Within r2SCAN+rVV10, LiNdCl4 (I41/a) is found to have an average volume per atom of 23.6 Å³ per atom. Within DFT-r2SCAN, Pm3CO2(100) surface (C2/c) is found to have an E_surf of 1.34 J m-2. Within strained cells' stresses (r2SCAN+rVV10), MgZnS2 (I-42d) (temperature: 600, bands: hse06, carriers: holes, doping: 19) is found to have a longitudinal elastic constant c_l (input to AMSET) of 105 GPa. Within DFT-r2SCAN, Dy2V2O7 (Fd-3m) is found to have a daylight transmittance at a film thickness of 10 nm of 78 %, a −ε_1/ε_2 at 633 nm of 0.00, a R(633 nm) of 21 %, a reflectance contrast between polarisations at 633 nm of 0 points, a ⟨ε_2^inter⟩ (λ = 800–2500 nm) of 2.3 and a mean absorption cross section per unit volume of a small sphere in water at wavelengths from 700 to 1350 nm of 1.36 μm² per μm³. AgZnGaTe3 (Cm) (temperature: 300, mass of: Te, mass: 79.0) was studied in Boltzmann equation in r2SCAN+rVV10, with Te's mass set to 79, where its κ_l,avg (300 K, BTE, r2SCAN, mass of one element modified) equals 2.88 W/(m K), its phonon thermal conductivity κ_ph in the highest-κ direction at 300 K, from the Boltzmann equation with r2SCAN and a modified mass for one element equals 3.38 W/(m K), its smallest principal component of the lattice thermal conductivity tensor at 300 K from the Boltzmann transport equation with r²SCAN and a modified mass for one element equals 2.54 W/(m K), its ratio of maximum to minimum directional lattice thermal conductivity at 300 K from the Boltzmann transport equation with r2SCAN and an altered atomic mass for one element equals 1.33, its isotopically pure average lattice thermal conductivity at 300 K (r2SCAN, BTE, one element's mass changed) equals 2.90 W/(m K) and its r²SCAN BTE mode-averaged phonon linewidth normalized by frequency at 300 K with mass substitution on one element equals 2.86 %. PaSc3Os4 (P4/mmm) was studied in DFT-r2SCAN, where its crystallographic density D_x equals 13.38 g/cm³, its decomposition energy (negative if stable) equals -2 meV per atom, its cohesive energy of the solid equals 6.86 eV/atom and its N(E_F) equals 0.32 per eV per atom. Bi3FeO7 (Imma) was studied in DFT-r2SCAN, where its crystallographic density D_x equals 8.72 g/cm³, its cohesive energy of the solid equals 4.04 eV/atom and its N(E_F) equals 0.012 per eV per atom. Within r2SCAN+rVV10, Ca2Er3Te6 (C2/m) (remark: 4f moments left out) is found to have a total magnetic moment per atom of 0.00 μ_B/atom. Zr3Sb (I-4) was studied in Meep, on r2SCAN, where its wire grid polarizer contrast ratio at 365 nm equals 24.9 dB and its wire-grid polarizer transmittance at 365 nm equals 65 %. Within DFT-r2SCAN, zinc-blende CdTe (F-43m) is found to have a shear modulus of elasticity of 14 GPa and a modulus of elasticity of 38 GPa. As measured, it has a shear modulus of 14.2 GPa and a Young's modulus of 37 GPa (zincblende). LiNi2Si(110) surface (Fm-3m) (no spin) was studied in DFT-r2SCAN, where its electron work function equals 4.03 eV. Within AMSET without the carriers' screening of phonons (r2SCAN's bands fitted to HSE06's, with spin-orbit coupling), PbGeO3 (R-3) is found to have an electron mobility at 900 K (AMSET) of 3 cm²/(V s), an n-type PF_max at 900 K calculated with AMSET of 6.2 μW/(cm K²), a S (AMSET, n_e = 10¹⁹ cm⁻³, T = 900 K) of -519 μV K⁻¹, a ZT at optimal n-type doping (T = 900 K, assumed κ_L) of 0.46, an AMSET electron mobility along the second-best axis at 900 K of 3 cm²/(V s) and a Fröhlich scattering rate for electrons in the pristine material at 900 K of 548.4 per ps. Ca2BeN2 (I4/mmm) (temperature: 300) was studied in Boltzmann equation in PET-MAD, on a structure that the potential relaxed and DFT didn't, where its isotropic average of the lattice thermal conductivity κ_l at 300 K from MLP-based BTE calculations equals 14.27 W/(m K), its highest principal lattice thermal conductivity at 300 K from the Peierls–Boltzmann equation with a machine-learned force field equals 15.27 W/(m K), its smallest eigenvalue of κ_lat (ML potential, phonon BTE, T = 300 K) equals 12.27 W/(m K), its ratio of maximum to minimum directional lattice thermal conductivity at 300 K from the Boltzmann transport equation with a machine learning interatomic potential equals 1.25, its average lattice thermal conductivity without isotope scattering at 300 K from the Boltzmann transport equation with a machine-learned interatomic potential equals 14.78 W/(m K) and its MLIP-BTE average phonon linewidth normalized by frequency at 300 K equals 1.23 %. Within DFT-r2SCAN, RhSbS (P2_13) is found to have a total magnetic moment per atom of 0.00 μ_B/atom. The (51-2) surface of AgCdInS3 (Cm) was studied in DFT-r2SCAN, where its E_surf equals 0.45 J m-2. Within rev-vdW-DF2, HgZrS2 (R-3m) is found to have a total magnetic moment per atom of 0.00 μ_B/atom.